DFT results

formula & symmetry & case & theory & result & measured \\
\hline
MgZn4O5 & R-3m & -1.5% biaxial strain in the (0001) plane, other dimensions held & r²SCAN & avg. NN distance r$_{NN}$ 2.104 Å; shortest bond length from Zn to its first coordination sphere 2.115 Å; maximum first-shell Zn–neighbour separation r$_{max}$ 2.125 Å & - \\
Pt4Au3 & R3m & - & LDA & heat of formation 0.02 eV atom⁻¹ & - \\
MgHfH$_3$ & No. 63 & - & PET-OMAD-S (machine-learned potential) & average volume per atom 9.9 A^3/atom & - \\
Sr$_3$HfTi$_2$O$_9$ & No. 164 & - & LDA & directionally averaged hole effective mass (harmonic mean) 1.154 mₑ & - \\
γ-Nb$_4$N$_3$ & - & (110) biaxial strain, ε = -1.5% & PW91 & calculated band gap 0.00 eV & unstrained NbN0.75 (alloy): band gap = 0 eV (metallic, no gap) \\
TaNbCN & No. 25 & +2% [010] uniaxial strain & r²SCAN & average volume per atom 11.3 A^3/atom & - \\
Pb2HfNbO6 & I4mm, no. 107 & - & SevenNet-0 (machine-learned potential) & frequency of the lowest Γ-point optical mode (negative values denote imaginary frequencies) -34.90 cm⁻¹ & - \\
ScTaO$_4$ & No. 115 & at 2 GPa & LDA & unit-cell edge length a 3.454 Å; c 5.055 Å; mass density 7.981 g cm⁻³; avg. NN distance r$_{NN}$ 2.006 Å; shortest bond length from Sc to its first coordination sphere 2.039 Å; maximum first-shell Sc–neighbour separation r$_{max}$ 2.039 Å & - \\